Computed values

diamond cubic Si (Fd-3m), In on Si's site next to S on Si's site, charge +1, atom: S with 3 Si at 2.35 to 2.36 Å and 1 In at 2.73 Å, part of the defect
functional: PBEsol ΔSCF on r2SCAN geometries
remark: such values missed their lab check, which had only other elements; one k-point can split like atoms by about 0.3 eV; less sure, as charge may have moved towards the hole
S 2p core-level binding energy shift relative to substitutional S on the Si site in charge state 0: 0.73 eV

alpha-quartz silica (P3_221), (Mg(Si) + S(O)) complex, charge +2, atom: S with 2 O at 1.60 to 1.61 Å and 1 Si at 2.45 Å, part of the defect
functional: HSE06 ΔSCF on r2SCAN geometries
remark: such values missed their lab check, which had only other elements
S 2p core-level binding energy shift relative to substitutional S on the O site in charge state 0: 6.60 eV

2H-WS2 (P63/mmc), interstitial H next to interstitial H, 2H polytype, at the measured lattice, charge 0, atom: S with 3 W at 2.38 to 2.40 Å, 2.1 Å from the defect
functional: r2SCAN ΔSCF
remark: such values missed their lab check, which had only other elements
S 2p binding energy shift with respect to the pristine bulk: 0.07 eV
initial-state component of the sulfur 2p XPS chemical shift, referenced to the defect-free host: 0.05 eV
final-state term of the S 2p CLS (referenced to the defect-free bulk): 0.02 eV

β-Ga2O3 (C2/m), S on O's site next to interstitial Ga, charge +1, on the Ga site with 6 O at 1.94 to 2.08 Å and the O site with 3 Ga at 1.84 to 1.94 Å, atom: S with 4 Ga at 2.25 to 2.31 Å and 3 O at 2.85 to 2.90 Å, part of the defect
functional: r2SCAN ΔSCF
remark: such values missed their lab check, which had only other elements
S 2p core-level binding energy shift relative to substitutional S on the O site in charge state 0: 0.71 eV
S 2p initial-state CLS vs. S_O (q = 0): 0.73 eV
core-hole screening contribution to the S 2p binding-energy shift with respect to substitutional S_O with charge 0: -0.02 eV

wurtzite ZnO (P63mc), S on O's site next to interstitial Zn, charge +2, atom: S with 5 Zn at 2.28 to 2.40 Å, part of the defect
functional: HSE06 ΔSCF on r2SCAN geometries
remark: such values missed their lab check, which had only other elements
S 2p core-level binding energy shift relative to substitutional S on the O site in charge state 0: 1.33 eV

monoclinic HfO2 (P21/c), N on O's site next to S on O's site, charge -1, on the O site with 3 Hf at 2.04 to 2.14 Å and the O site with 4 Hf at 2.14 to 2.25 Å, atom: S with 5 Hf at 2.37 to 3.18 Å and 8 O at 2.67 to 3.01 Å, part of the defect
functional: PBEsol ΔSCF on r2SCAN geometries
remark: such values missed their lab check, which had only other elements
S 2p core-level binding energy shift relative to substitutional S on the O site in charge state 0: -0.19 eV

2H-MoS2 (P63/mmc), interstitial H, 2H polytype, at the measured lattice, charge -1, atom: S with 1 H at 1.44 Å and 3 Mo at 2.43 to 2.74 Å, 1.4 Å from the defect
functional: r2SCAN ΔSCF
remark: such values missed their lab check, which had only other elements
S 2p binding energy shift with respect to the pristine bulk: 0.01 eV
initial-state component of the sulfur 2p XPS chemical shift, referenced to the defect-free host: -0.09 eV
final-state term of the S 2p CLS (referenced to the defect-free bulk): 0.10 eV

amorphous HfO2 on monolayer WS2, S atom (bonded to 3 W at 2.39 to 2.41 Å and 1 Hf at 2.94 Å; 1.5 Å into the monolayer WS2 from the interface) in a stack
functional: PBEsol ΔSCF on HSE06+D3(BJ) geometries
remark: atoms' shifts narrowly missed their lab check; one small model of the interface
core-level S 2p binding-energy shift (relative to the mean line inside the monolayer WS2): 0.33 eV
initial-state part of the S 2p shift (relative to the mean line inside the monolayer WS2): 0.34 eV
final-state (screening) part of the S 2p shift (relative to the mean line inside the monolayer WS2): -0.01 eV

diamond-cubic germanium (Fd-3m), (S(Ge) + V(Ge)) complex, at the measured lattice, charge -2, atom: S with 3 Ge at 2.41 to 2.42 Å, part of the defect
functional: HSE06 ΔSCF on r2SCAN geometries
remark: such values missed their lab check, which had only other elements; one k-point can split like atoms by about 0.3 eV
S 2p core-level binding energy shift relative to substitutional S on the Ge site in charge state 0: 0.03 eV

amorphous HfO2 on monolayer MoS2, S atom (bonded to 3 Mo at 2.38 to 2.39 Å; 1.6 Å into the monolayer MoS2 from the interface) in a stack
functional: HSE06 ΔSCF on HSE06+D3(BJ) geometries
remark: atoms' shifts narrowly missed their lab check; one small model of the interface
core-level S 2p binding-energy shift (relative to the mean line inside the monolayer MoS2): 0.00 eV